Calculated properties

formula & space group & functional & result \\
\hline
Ca2TiO4 & I4/mmm & DFT-HSE06 & calculated least direct gap 3.76 eV \\
AgInTeSe & I212121 & DFT-HSE06 & calculated least direct gap 0.94 eV \\
monoclinic In2GeI8 & #12 & DFT-HSE06 & calculated least direct gap 2.52 eV; calculated band gap with spin-orbit coupling 2.22 eV \\
triclinic LiMoS2 & #2 & DFT-HSE06 & calculated least direct gap 1.64 eV \\